Computed values

According to rev-vdW-DF2, the reaction H2* → 2 H* on Ru(0001) precovered with 0.6 cymene per nm² (1.59 nm² cell, cymene: p-cymene) (remark: this method missed its lab check on clean surfaces' barriers; the clean surface's cell may differ in width) has an E<sub>TS</sub>(covered) − E<sub>TS</sub>(clean), both relative to the gas phase of 0.02 eV.